Simulation summary

Q: What does r2SCAN on r2SCAN+rVV10 geometries give for a surface Cl atom (bonded to Mo of the adsorbate; 2.4 Å above the adsorbate-free surface's top heavy atom) beside reacted MoO2Cl2 (turned into Cl3MoO2 (with Cl from the slab, on Si)) on Si(100)-(2×1), with one Cl on each dimer atom (coverage 0.85 per nm²) (remark: other products may be lower; less sure, as electrons probably drifted into a level that the hole pulls down)?
A: The Q_Bader of Cl (final state, incl. core-hole charge) is 0.12 e.

Task: estimate the r2SCAN+rVV10 result for wurtzite AlN with Zn on 8.33% of the cation sites and Si on 8.33% of the cation sites ((0001) film at -1% biaxial strain, one quasi-random Al40Zn4Si4N48 cell).
Answer: average effective coordination number of Al 3.9, mean bond distance of Al to its bonded neighbours 1.874 Å, average effective coordination number of Zn 4.0, mean bond distance of Zn to its bonded neighbours 2.000 Å, average effective coordination number of Si 4.0 and mean bond distance of Si to its bonded neighbours 1.772 Å